Computed values

B3LYP-D4/C-PCM predicts that TS-2 of aqueous OH⁻ attack cleaving the Si–Si bond in SiH(SiH₃)₂-SiH₃, a silicon cluster model (6 further explicit waters, etchant at 1 mol/L, associative path; at this point: Si-Si breaks) has a silicon–silicon separation along the bond to the leaving group of 3.057 Å and a magnitude of the imaginary vibrational frequency of 71 1/cm. B3LYP-D4/C-PCM gives the first transition state in the aqueous cleavage of the Si-Si bond of Si(OH)3-SiH2F (a cluster model of silicon) by HF2⁻ (3 further explicit waters, etchant at 1 mol/L, associative path; at this point: Si-F forms) a silicon–silicon separation along the bond to the leaving group of 2.337 Å, a magnitude of the imaginary vibrational frequency of 90 1/cm, a Si-F distance (forming bond) of 2.099 Å and an attack angle relative to the bond to the leaving group of 78 degrees. B3LYP-D4/C-PCM predicts that the second intermediate in the aqueous oxidation of the Si-Si bond of SiF3-SiH2SiH3 (a cluster model of silicon) by H2O2 (3 further explicit waters, etchant at 1 mol/L, multistep oxidation; at this point: adduct) has a silicon–silicon separation along the bond to the leaving group of 2.359 Å, a new Si–O bond length of 1.801 Å and an angle subtended at the central atom by the added group and the leaving group of 87 degrees. B3LYP-D4/C-PCM gives the first transition state in the aqueous cleavage of the Si-Si bond of SiHF-Si on an edge of a ten-atom cage cut from silicon and capped with H, as on a (100) face (a cluster model of silicon) by HF2⁻ with NH4⁺ (3 further explicit waters, etchant at 1 mol/L, its parts already together, associative path; at this point: Si-F forms and H transfer) a silicon–silicon separation along the bond to the leaving group of 2.348 Å, a magnitude of the imaginary vibrational frequency of 80 1/cm, a Si-F distance (forming bond) of 2.217 Å and an attack angle relative to the bond to the leaving group of 85 degrees.